Computed values

Crystal & Method & Remark & Bond dissociation enthalpy at 298 K [kJ mol⁻¹] \\
\hline
gas-phase reaction GaF3 → GaF2 + F & ωB97M(2)//PBE0-D3(BJ) & not checked against measurements & 497.8 \\